DFT results

| formula | space group | functional | remark | result |
|---|---|---|---|---|
| rhombohedral silver lithium sulfide (Ag3LiS2) | #166 | SCAN+rVV10 | - | hole mass (harmonic mean over directions) 1.320 m_e |
| tetragonal K2Cs2OI2 | #139 | WC | - | hole mass (harmonic mean over directions) 3.028 m_e |
| tetragonal mercury lead sulfide (HgPbS2) | #115 | N12 | - | hole mass (harmonic mean over directions) 1.070 m_e |
| Rb4PdPtH4 | Cmmm | optB88-vdW | - | hole mass (harmonic mean over directions) 0.622 m_e |
| K2H2IBr3 | P3m1 | DFT (PBEsol) | - | hole mass (harmonic mean over directions) 2.635 m_e; highest zone-centre vibration of the computed cell 1468 cm⁻¹; energy of mixing from KHBr2 and KHI2 in the P63/mmc structure 1.991 meV/atom |
| CaCdAl8O14 | C2 | DFT (LDA) | doubtful | hole mass (harmonic mean over directions) 1.489 m_e |
| monoclinic ordered Cs0.5K1.5ZnSe2 | #8 | BLYP | doubtful | hole mass (harmonic mean over directions) 1.593 m_e |
| Ba3STe2 | P-3m1 | DFT (r2SCAN) | - | hole mass (harmonic mean over directions) 0.510 m_e |
| orthorhombic ordered In0.8Al0.2P0.8Sb0.2 | #44 | DFT (PBEsol) | doubtful: the gap is so narrow that the bands may be inverted | hole mass (harmonic mean over directions) 0.108 m_e |
| monoclinic K2H2SSe | #6 | rSCAN | - | hole mass (harmonic mean over directions) 0.992 m_e |
| rhombohedral francium scandium selenide (FrScSe2) | #166 | DFT (r2SCAN) | - | hole mass (harmonic mean over directions) 0.435 m_e |
| LaAgCdSb2 | P3m1 | DFT (r2SCAN) | - | hole mass (harmonic mean over directions) 0.181 m_e |
| trigonal CaRbSbI6 | #149 | SCAN | doubtful | hole mass (harmonic mean over directions) 7.802 m_e |
| monoclinic GaIn2Cd3As3S3 | #8 | DFT (r2SCAN) | - | hole mass (harmonic mean over directions) 0.130 m_e |
| monoclinic rubidium silver gold chloride (Rb3Ag2AuCl6) | #12 | BEEF-vdW | doubtful | hole mass (harmonic mean over directions) 4.473 m_e |
| orthorhombic HfSi3C4 | #38 | MVS | - | hole mass (harmonic mean over directions) 1.462 m_e |
| trigonal PbGaIO6 | #149 | DFT (PBEsol) | - | hole mass (harmonic mean over directions) 0.638 m_e; shear modulus (Hill average) 44.81 GPa; Young's modulus (Hill average) 117.3 GPa; elastic constant C11 210.4 GPa; elastic constant C12 103.6 GPa |
| MgCdZnTe3 | Imm2 | optPBE-vdW | - | hole mass (harmonic mean over directions) 0.261 m_e |
| Cd2ZrO4 | Imma | DFT (PBEsol) | - | hole mass (harmonic mean over directions) 1.462 m_e; shear modulus (Hill average) 37.24 GPa; Young's modulus (Hill average) 102.2 GPa; Poisson's ratio (Hill average) 0.372; longitudinal speed of sound in a polycrystal 5.347 km/s |
| In2AlGaB2P6 | P1 | DFT (PBEsol) | - | hole mass (harmonic mean over directions) 0.252 m_e; shear modulus (Hill average) 55.66 GPa; Young's modulus (Hill average) 139.5 GPa; highest zone-centre vibration of the computed cell 696.7 cm⁻¹; energy of mixing from InGaBP3 and InAlBP3 in the Cm structure 0.116 meV/atom; Poisson's ratio (Hill average) 0.254 |
| tetragonal strontium aluminum selenide (SrAl2Se4) | #125 | mTASK | - | hole mass (harmonic mean over directions) 0.791 m_e |
| Al5As2Sb3 | Imm2 | DFT (PBEsol) | - | hole mass (harmonic mean over directions) 0.324 m_e; shear modulus (Hill average) 32.49 GPa; Young's modulus (Hill average) 82.55 GPa; Poisson's ratio (Hill average) 0.270; Vickers hardness (empirical estimate) 4.907 GPa |
| monoclinic BiSbTe2Cl2 | #6 | vdW-DF3-opt2 | - | hole mass (harmonic mean over directions) 0.767 m_e |
| trigonal rubidium lithium iridium bromide (Rb2LiIrBr6) | #164 | hybrid DFT (HSE06) | doubtful | hole mass (harmonic mean over directions) 2.032 m_e |